r²SCAN predicts that Mg2Ni3Si Laves phase has a bulk modulus of 140 GPa. r2SCAN+U+rVV10 predicts that ScTe2 (space group Pnma) has a net spin moment of 0.0 μB/atom. r2SCAN+rVV10 gives the (201) facet of Sc2OI3 (space group C2/m) a surface energy σ of 0.1 J/m². r2SCAN+rVV10 predicts that Pd3Bi2Se2 (space group C2/m) (no spin) has a shear elastic modulus of 14.1 GPa and an E-modulus of 39.5 GPa.